First-principles data

rhombohedral ordered MgSe0.5Te0.5 (R-3m) / WC / Debye temperature from elastic wave velocities: 325.3 K
hexagonal La2GaSi2Ge (P-6m2) / HSEsol+SOC / electronic density of states near the Fermi level (within about 0.2 eV): 0.533 states/eV per atom